CsRbIn2As2O [Cm, no. 8] by LDA (remark: doubtful: it includes the strain energy of another functional's geometry) → Cs2In2As2O–Rb2In2As2O mixing energy (C2/m endmembers as reference) 2.480 meV atom⁻¹